DFT results

## ordered Ba0.5Sr0.5MgPH in P3m1, #156, superlattice with a 1 + 1 repeat
HSE results
formation energy from the elements: -0.9 eV atom⁻¹

## Ba4Pt2AuZn in P-6m2, #187
r2SCAN+SOC results
remark: doubtful: it includes the strain energy of another functional's geometry
formation energy from the elements: -0.6 eV atom⁻¹